DFT results

With r2SCAN+rVV10, we obtain for the reaction SnCl2(g) → SnCl2* (addition to dangling bonds; the Sn atom bridges the two sites) at the two atoms of one dimer (bare Si and bare Si) on otherwise H-covered Si(001)-2×1 (2.36 nm² cell) (remark: not checked against measurements; one of the step's bonds has already formed) an adsorption energy before reaction (negative if bound) of -1.44 eV.

Calculations on the reaction Y-O-H* + HfCl4 → Y-O-HfCl3* + HCl (next cycle's ligand exchange; following O-H* + YCp3 → O-Y(C5H5)2* + CpH and then O-Y(C5H5)2* + H2O → O-Y(C5H5)(OH)* + CpH and then O-Y(C5H5)(OH)* + H2O → O-Y(OH)2* + CpH; the grafted Y is bonded to three O and one OH of the surface) on α-cristobalite SiO2(101) with 4.9 single silanols per nm² (1.63 nm² cell) with ωB97M-V//r2SCAN+rVV10 (remark: not checked against measurements; a surface group had already gained or lost an atom, unlike in the equation; the starting fragment isn't quite the equation's) yield an adsorption energy before reaction (negative if bound) of -2.72 eV, a reaction energy (from the separated reactants to the separated products) of -0.70 eV, a reaction energy (from the separated reactants to the separated products, at the best site found) of -0.80 eV, a reaction energy (from the separated reactants to the adsorbed products, before desorption) of -1.23 eV and a desorption energy of the gaseous product of 0.53 eV.

Calculations on the reaction SiH3CH3(g) → SiH2CH3* + H* (dissociative adsorption) at neighbouring atoms of two dimers in one row (bare Ge and bare Ge) on clean Si(001)-2×1 (2.36 nm² cell) with rev-vdW-DF2//r2SCAN+rVV10 (remark: not checked against measurements) yield an adsorption energy before reaction (negative if bound) of -0.44 eV.

Calculations on the reaction NH3(g) → NH2* + H* (dissociative adsorption) at the two atoms of one dimer (bare Ge and bare Ge) on Ge(001)-(2×1):H surface, apart from the reacting sites (2.56 nm² cell) with HSE06-D3(BJ)//r2SCAN+rVV10 (remark: not checked against measurements) yield an adsorption energy before reaction (negative if bound) of -1.12 eV and a reaction energy (from the separated reactants to the product) of -1.08 eV.

Calculations on the reaction Si2H6(g) → Si2H5* + H* (dissociative adsorption) at the two atoms of one dimer (bare Si and bare Si) on clean 2×1 surface of pseudomorphic Si₀.₇₅Ge₀.₂₅(001) with the Si in-plane lattice parameter (in-plane strain −1.0%) (2.36 nm² cell) with RPBE//r2SCAN+rVV10 (remark: not checked against measurements; one random arrangement of the alloy) yield an adsorption energy before reaction (negative if bound) of 0.21 eV and a reaction energy (from the separated reactants to the product) of -1.50 eV.